{"formula": "monoclinic K3TeSeSBr", "sg": "Pm, no. 6", "xc": "DFT-r2SCAN", "magnetic moment [Bohr magnetons per atom]": 0.0}
{"formula": "tetragonal ErYSe2", "sg": "P4/mmm, no. 123", "xc": "DFT-PBEsol", "ρel-ph (T = 300 K, lowest-resistivity direction) [μΩ cm]": 28.46, "ratio of the largest to the smallest principal resistivity": 1.01, "ρph(77 K) from Ziman's resistivity formula [μΩ cm]": 6.10, "relative temperature coefficient of the electron-phonon resistivity, d(ln ρ)/dT, at 300 K [% per K]": 0.344, "Drude relaxation time at 300 K [fs]": 3.9, "PBEsol plasma energy [eV]": 6.62}
{"formula": "Co2Al4O9", "sg": "P-3c1", "case": "temperature: 300", "xc": "DFT-r2SCAN", "LTC in the direction of easiest heat flow at 300 K from the phonon Boltzmann equation at the r2SCAN level [W m⁻¹ K⁻¹]": 29.57, "average lattice thermal conductivity κL at 300 K without isotope scattering (Boltzmann transport equation, r2SCAN) [W m⁻¹ K⁻¹]": 29.37, "four-phonon contribution to the total scattering rate of heat-carrying phonons at 300 K (BTE, r2SCAN) [%]": 1.8, "Λ50 at 300 K (phonon BTE, r2SCAN) [nm]": 85.1, "lattice thermal conductivity along the a axis at 300 K from the Boltzmann transport equation with r2SCAN [W m⁻¹ K⁻¹]": 29.57, "b-axis κl at T = 300 K obtained by solving the BTE with the r²SCAN functional [W m⁻¹ K⁻¹]": 29.57}
{"formula": "tetragonal TiTaVO6", "sg": "I4_1md, no. 109", "case": "temperature: 300", "xc": "r²SCAN+U", "4-phonon to total scattering rate ratio τ_4ph⁻¹/τ_tot⁻¹ for heat-carrying modes (phonon BTE, r2SCAN+U, 300 K) [%]": 20.0, "mean free path at which the normalized cumulative κph reaches 0.5 at 300 K in r²SCAN+U BTE calculations [nm]": 32.5}
{"formula": "rhombohedral SrCaOs6Pt2Sb24 (10-11) surface", "sg": "R-3, no. 148", "xc": "DFT-r2SCAN", "surface energy γ [J/m^2]": 1.0}
{"formula": "triclinic ordered Hf0.5Ti0.5S3", "sg": "P-1, no. 2", "case": "carriers: electrons", "xc": "HSE06 with spin-orbit coupling where it matters, at 300 K", "conduction-band DOS effective mass from HSE06 [m0]": 1.20}
{"formula": "cubic Zn3WS4", "sg": "P-43m, no. 215", "xc": "DFT-r2SCAN", "magnetic moment [Bohr magnetons per atom]": 0.0}
{"formula": "KBa2PbTi2Nb2O12", "sg": "P-4m2", "case": "(102) surface", "xc": "DFT-r2SCAN", "surface energy γ [J/m^2]": 1.0}
{"formula": "Cu2Ge", "sg": "P-62m", "xc": "DFT-r2SCAN", "magnetic moment [Bohr magnetons per atom]": 0.0}
{"formula": "rhombohedral CsTe2O6", "sg": "R-3m, no. 166", "xc": "DFT-r2SCAN", "r2SCAN high-frequency relative permittivity": 5.84}
{"formula": "Ba3O2", "sg": "P4/nmm", "xc": "rev-vdW-DF2", "density ρ [g/cm^3]": 5.47, "E_compound − E_competing phases [meV per atom]": 59, "total DOS at the Fermi energy [per eV per atom]": 0.43}
{"formula": "Y3N2Cl", "sg": "P63/mmc", "xc": "DFT-r2SCAN", "formation enthalpy [eV per atom]": -1.8}